When the neutral Zr vacancy in Hf2ZrC3 (P-3m1, No. 164) (simulation box of 36 atoms) is calculated with r²SCAN, the average outward displacement of the defect's nearest neighbors is 0.133 Å and the displacement d_max of the most displaced host atom is 0.138 Å. When the neutral Se vacancy (site 2 of 7) in In7GaSe7S (Pm, No. 6) (simulation box of 32 atoms) is calculated with r2SCAN+D3(BJ), the average outward displacement of the defect's nearest neighbors is -0.238 Å and the displacement d_max of the most displaced host atom is 0.506 Å. We ran HSE06 on the neutral S vacancy (site 4 of 4) in HgZn3S4 (Pm, No. 6) (simulation box of 32 atoms) and found that its average outward displacement of the defect's nearest neighbors is -0.175 Å and its displacement d_max of the most displaced host atom is 0.753 Å. When a neutral Cu antisite on the Pd site (site 6 of 7) in Pd14CuBi (Amm2, No. 38) (simulation box of 32 atoms) is calculated with r²SCAN, the average outward displacement of the defect's nearest neighbors is -0.029 Å and the displacement d_max of the most displaced host atom is 0.059 Å. We ran r²SCAN on a neutral Fe-on-Pt antisite in Fe2CoPt (I-4m2) (36-atom cell) and found that its average outward displacement of the defect's nearest neighbors is -0.059 Å and its displacement d_max of the most displaced host atom is 0.248 Å. When a neutral Co-on-Al antisite in CoCuAl (P3m1) (27-atom cell) is calculated with r²SCAN, the average outward displacement of the defect's nearest neighbors is -0.027 Å and the displacement d_max of the most displaced host atom is 0.065 Å. We ran r2SCAN+rVV10 on a neutral S vacancy (site 2 of 3) in TiMn2S6 (P-3m1) (36-atom cell) and found that its average outward displacement of the defect's nearest neighbors is 0.134 Å and its displacement d_max of the most displaced host atom is 0.228 Å. When the neutral Sn vacancy in Zr2InSn (P4/mmm, No. 123) (simulation box of 32 atoms) is calculated with r²SCAN, the average outward displacement of the defect's nearest neighbors is -0.041 Å and the displacement d_max of the most displaced host atom is 0.115 Å. We ran r²SCAN on the neutral Ba vacancy (next to 4 Pd and 8 Sn) in Ba2PdSn3 (Fmmm, No. 69) (simulation box of 24 atoms) and found that its average outward displacement of the defect's nearest neighbors is -0.001 Å and its displacement d_max of the most displaced host atom is 0.137 Å. We ran HSE06 on the neutral Te vacancy (site 1 of 3) in Pb5CdSe3Te3 (P3m1, No. 156) (simulation box of 36 atoms) and found that its average outward displacement of the defect's nearest neighbors is -0.141 Å and its displacement d_max of the most displaced host atom is 0.375 Å. We ran GGA-PBEsol on a neutral Sb antisite on the Te site in USbTe (P4/nmm, No. 129) (simulation box of 24 atoms) and found that its average outward displacement of the defect's nearest neighbors is -0.017 Å and its displacement d_max of the most displaced host atom is 0.032 Å. When the neutral As vacancy (next to 3 Rh and 6 Zr) in ZrRhAs (P31m, No. 157) (simulation box of 27 atoms) is calculated with r²SCAN, the average outward displacement of the defect's nearest neighbors is -0.086 Å and the displacement d_max of the most displaced host atom is 0.226 Å.